HISS gives RhCu4Al5(110) (space group P4/m, tetragonal) (thickness t = 13.9 Å) a computed band gap of 0.00 eV. HSE predicts that Sc5NiAg4(110) (space group P4/mmm, tetragonal) (thickness t = 4.6 Å) has a computed band gap of 0.00 eV.